First-principles data

La6ScZn2 (C2/m) / r²SCAN / partial DOS of La 5d states at EF per eV and La atom: 1.05 / partial DOS of La 4f states at EF per eV and La atom: 0.13 / partial DOS of Sc 3d states at EF per eV and Sc atom: 1.14 / partial DOS of Zn 3d states at EF per eV and Zn atom: 0.012
Cu1 Hf1 K1 Se2 Te1 (P2_1/m) / r²SCAN+rVV10 / partial DOS of Cu 3d states at EF per eV and Cu atom: 0.047 / partial DOS of Hf 5d states at EF per eV and Hf atom: 0.20 / partial DOS of Te 5s states at EF per eV and Te atom: 0.00 / partial DOS of Te 5p states at EF per eV and Te atom: 0.12 / partial DOS of Se 4p states at EF per eV and Se atom: 0.014
PaNiBN (P4/nmm) / r²SCAN / partial DOS of Pa 6d states at EF per eV and Pa atom: 0.19 / partial DOS of Pa 5f states at EF per eV and Pa atom: 0.66 / partial DOS of Ni 3d states at EF per eV and Ni atom: 0.24 / partial DOS of B 2p states at EF per eV and B atom: 0.12 / partial DOS of N 2p states at EF per eV and N atom: 0.024
C15 TiCo2 / r²SCAN / partial DOS of Ti 3d states at EF per eV and Ti atom: 0.78 / partial DOS of Co 3d states at EF per eV and Co atom: 0.55
Mg4Zr5 (I4/mmm) / r²SCAN / partial DOS of Zr 4d states at EF per eV and Zr atom: 1.11
Mn2FeGe5 (P-4n2) / r²SCAN / partial DOS of Mn 3d states at EF per eV and Mn atom: 0.049 / partial DOS of Fe 3d states at EF per eV and Fe atom: 0.051 / partial DOS of Ge 4s states at EF per eV and Ge atom: 0.005 / partial DOS of Ge 4p states at EF per eV and Ge atom: 0.013
Ca1 Te5 Y4 (I4/m) / r²SCAN+rVV10 / partial DOS of Ca 3d states at EF per eV and Ca atom: 0.33 / partial DOS of Y 4d states at EF per eV and Y atom: 0.97 / partial DOS of Te 5s states at EF per eV and Te atom: 0.007 / partial DOS of Te 5p states at EF per eV and Te atom: 0.076
La2MnRh4Sb3 (P-4m2) / r²SCAN / partial DOS of La 5d states at EF per eV and La atom: 0.57 / partial DOS of La 4f states at EF per eV and La atom: 0.066 / partial DOS of Mn 3d states at EF per eV and Mn atom: 0.24 / partial DOS of Rh 4d states at EF per eV and Rh atom: 0.50 / partial DOS of Sb 5s states at EF per eV and Sb atom: 0.016 / partial DOS of Sb 5p states at EF per eV and Sb atom: 0.28
Al1 Au1 Ce1 (Pnma) / r²SCAN / partial DOS of Ce 5d states at EF per eV and Ce atom: 0.95 / partial DOS of Ce 4f states at EF per eV and Ce atom: 0.84 / partial DOS of Au 5d states at EF per eV and Au atom: 0.10 / partial DOS of Al 3p states at EF per eV and Al atom: 0.71
Ni2 Rh3 (C2/m) / r²SCAN / partial DOS of Ni 3d states at EF per eV and Ni atom: 1.09 / partial DOS of Rh 4d states at EF per eV and Rh atom: 1.30
Ag6 Al1 Zn4 (Cmcm) / r²SCAN / partial DOS of Ag 4d states at EF per eV and Ag atom: 0.034 / partial DOS of Zn 3d states at EF per eV and Zn atom: 0.004 / partial DOS of Al 3p states at EF per eV and Al atom: 0.39
Ca2MnPt4Ga3 (P-4m2) / r²SCAN / partial DOS of Ca 3d states at EF per eV and Ca atom: 0.27 / partial DOS of Mn 3d states at EF per eV and Mn atom: 0.30 / partial DOS of Pt 5d states at EF per eV and Pt atom: 0.16 / partial DOS of Ga 4s states at EF per eV and Ga atom: 0.070 / partial DOS of Ga 4p states at EF per eV and Ga atom: 0.39
Fe3 Mn7 (P2_1) / r²SCAN / partial DOS of Mn 3d states at EF per eV and Mn atom: 0.54 / partial DOS of Fe 3d states at EF per eV and Fe atom: 0.65
Hf1 Nb3 Ti2 (P-1) / r²SCAN / partial DOS of Hf 5d states at EF per eV and Hf atom: 1.04 / partial DOS of Ti 3d states at EF per eV and Ti atom: 1.40 / partial DOS of Nb 4d states at EF per eV and Nb atom: 1.02
Ni9 Sb1 Zn2 (P4/mmm) / r²SCAN / partial DOS of Ni 3d states at EF per eV and Ni atom: 0.59 / partial DOS of Zn 3d states at EF per eV and Zn atom: 0.021 / partial DOS of Sb 5s states at EF per eV and Sb atom: 0.067 / partial DOS of Sb 5p states at EF per eV and Sb atom: 0.23
BaMgAgSn2 (I-4m2) / r²SCAN / partial DOS of Ba 5d states at EF per eV and Ba atom: 0.25 / partial DOS of Ag 4d states at EF per eV and Ag atom: 0.053 / partial DOS of Sn 5s states at EF per eV and Sn atom: 0.020 / partial DOS of Sn 5p states at EF per eV and Sn atom: 0.40
Cu3SnS4 (P-43m) / r²SCAN / partial DOS of Cu 3d states at EF per eV and Cu atom: 0.63 / partial DOS of Sn 5s states at EF per eV and Sn atom: 0.010 / partial DOS of Sn 5p states at EF per eV and Sn atom: 0.039 / partial DOS of S 3p states at EF per eV and S atom: 0.48
Ba2 O12 Os3 Rb1 (R-3m) / r²SCAN / partial DOS of Ba 5d states at EF per eV and Ba atom: 0.033 / partial DOS of Os 5d states at EF per eV and Os atom: 0.34 / partial DOS of O 2p states at EF per eV and O atom: 0.057
V4 Zn5 (I4/mmm) / r²SCAN / partial DOS of V 3d states at EF per eV and V atom: 0.98 / partial DOS of Zn 3d states at EF per eV and Zn atom: 0.012
Ti2VC3 (Immm) / r²SCAN / partial DOS of Ti 3d states at EF per eV and Ti atom: 0.30 / partial DOS of V 3d states at EF per eV and V atom: 0.90 / partial DOS of C 2p states at EF per eV and C atom: 0.15
Cr1 Ru4 Ti5 (P4/mmm) / r²SCAN / partial DOS of Ti 3d states at EF per eV and Ti atom: 0.41 / partial DOS of Cr 3d states at EF per eV and Cr atom: 0.88 / partial DOS of Ru 4d states at EF per eV and Ru atom: 0.14
Mg5 Pd2 Sc4 (P2/m) / r²SCAN / partial DOS of Sc 3d states at EF per eV and Sc atom: 1.15 / partial DOS of Pd 4d states at EF per eV and Pd atom: 0.094
YNb2Pd9 (I4/mmm) / r²SCAN / partial DOS of Y 4d states at EF per eV and Y atom: 0.23 / partial DOS of Nb 4d states at EF per eV and Nb atom: 0.73 / partial DOS of Pd 4d states at EF per eV and Pd atom: 0.13
Au2 Na6 Pd1 (R-3m) / r²SCAN / partial DOS of Pd 4d states at EF per eV and Pd atom: 0.26 / partial DOS of Au 5d states at EF per eV and Au atom: 0.041